Simulation summary

Crystal & Case & Method & Remark & Segregation energy from the sixth atomic layer to the top atomic layer, negative if favourable [eV] \\
\hline
chlorine-covered silicon (110) surface & neutral S atom on Si's site, 1.25 nm² cell & RPBE//r2SCAN+rVV10 & r2SCAN+rVV10 missed its lab check; includes a rearrangement of the surface; includes the strain of a crowded layer; other bonds change too; the dopant has lost some of that site's bonds & -0.63 \\